InPd8Ni6 in Fmmm, #69 was studied in r²SCAN, where its volume equals 13.5 Å³/atom. Within r²SCAN, AlFe16Ti4Si11 in I4/mmm, #139 is found to have a shear modulus of 166 GPa and a Young's modulus of 410 GPa. MnTiIrO6 in Pna21 was studied in r²SCAN+U, where its density equals 7.16 g/cm³ and its energy above competing phases equals 69 meV/atom. K2SiB6As in R-3m was studied in r²SCAN, where its formation energy equals -0.15 eV/atom.